Calculated properties

r2SCAN gives Mg2SSe (space group P-4m2, tetragonal) a band gap temperature coefficient near 300 K at fixed lattice (r2SCAN phonons) of -0.893 meV/K.